First-principles data

1. CsVOF4 (space group Pnma): r2SCAN meta-GGA F 2p orbital occupancy per atom 5.5, occupied F 2p band center relative to the valence band maximum -1.70 eV
2. Ba₃YIrO₆ (space group R-3c, #167): r2SCAN meta-GGA Ba 5p orbital occupancy per atom 5.8, occupied Ba 5p band center relative to the valence band maximum -12.16 eV, Y 4d orbital occupancy per atom 1.3, occupied Y 4d band center relative to the valence band maximum -3.59 eV, Ir 5d orbital occupancy per atom 7.1, occupied Ir 5d band center relative to the valence band maximum -2.33 eV
3. Zr₃CBiN (space group P-3m1, #164): r2SCAN meta-GGA Bi 6p orbital occupancy per atom 3.3, band center ε_6p − EF of occupied Bi states -3.69 eV, N 2p orbital occupancy per atom 4.1, band center ε_2p − EF of occupied N states -5.27 eV
4. Ti₂GaAl₅ (space group Pbam, #55): r2SCAN meta-GGA Ti 3d orbital occupancy per atom 3.2, band center ε_3d − EF of occupied Ti states -2.18 eV, Ga 4s orbital occupancy per atom 1.0, band center ε_4s − EF of occupied Ga states -7.39 eV, Ga 4p orbital occupancy per atom 2.3, band center ε_4p − EF of occupied Ga states -4.32 eV